Formula	Symmetry	System	Method	Remark	Surface energy [J m⁻²]
La₃AsSe₃	R3c, No. 161	(213̄1) surface plane	r²SCAN	may be polar	0.8
Ca6MnO8	Fm-3m	(111) surface	r²SCAN	-	1.7
beryllium phosphate (Be₃(PO₄)₂)	R3, No. 146	(31̄2̄1) surface plane	r²SCAN	-	1.0
Ba3Cu2ScInO5Te2	Cmcm	(151) surface	r²SCAN	-	0.7